Q: What does r2SCAN on HSE06 geometries give for Al on Ga's site next to Li on Ga's site in wurtzite GaN (space group P63mc) (charge 0, spin 1, about C1 symmetry, nucleus: Ga with 4 N at 1.92 to 1.94 Å, 1.94 Å from the atom with the most spin) (remark: the isotropic part lacks core polarization; in a test radical the isotropic part was over 25% off the all-electron value)?
A: The isotropic ⁶⁹Ga hyperfine coupling a is -52.0 MHz and the axial ⁶⁹Ga hyperfine coupling b (A∥ = a + 2b) is 0.86 MHz.

Task: estimate the hybrid DFT (HSE06) result for the Mg(Ga)-In(Ga) complex in β-gallium oxide (space group C2/m) (charge +1, spin 1, on the Ga site with 6 O at a mean 2.00 Å and the Ga site with 6 O at a mean 2.00 Å, about C1 symmetry, nucleus: Ga with 6 O at 1.93 to 2.10 Å, 4.93 Å from the atom with the most spin) (remark: the isotropic part lacks core polarization).
Answer: isotropic ⁶⁹Ga hyperfine coupling a -20.4 MHz and axial ⁶⁹Ga hyperfine coupling b (A∥ = a + 2b) 0.21 MHz

Task: estimate the r2SCAN on HSE06 geometries result for As on Ga's site next to Ga on As's site in zinc-blende GaAs (space group F-43m) (charge +1, spin 1/2, about Cs symmetry, nucleus: Ga with 4 As at 2.45 to 2.47 Å, 6.17 Å from the atom with the most spin, mean of 2 alike) (remark: probably depends on the cell's size; sensitive to the k-mesh; the isotropic part lacks core polarization; in a test radical the isotropic part was over 25% off the all-electron value).
Answer: isotropic ⁶⁹Ga hyperfine coupling a 14.7 MHz and axial ⁶⁹Ga hyperfine coupling b (A∥ = a + 2b) 6.62 MHz